[r²SCAN] AlLaNiPd (space group P63mc, #186): wavelength (dip in reflectance) = 650 nm, reflectance (dip in reflectance) = 50 %
[r²SCAN] TmCo2Ge2 (space group I4/mmm): wavelength (dip in reflectance) = 550 nm, reflectance (dip in reflectance) = 41 %